{"compound": "AlAs (aluminum arsenide)", "space_group": "#216", "system": "lattice Al atom given an initial recoil energy, single 24.8 eV recoil event, 4 As nearest neighbours, 144-atom supercell at 0 K, initial velocity ~3° from [100] and 53° from the vector to one of those neighbours, aimed to miss the As atom 4.3 Å ahead by 1.8 Å", "method": "r2SCAN molecular dynamics", "number of aluminum vacancies remaining": 1, "number of arsenic vacancies remaining": 0.00, "number of displaced atoms remaining (interstitial, off-site or antisite)": 1, "number of atoms that replaced another atom of the same element": 1, "distance between the initial and final positions of the primary knock-on atom (PKA) [Å]": 5.5}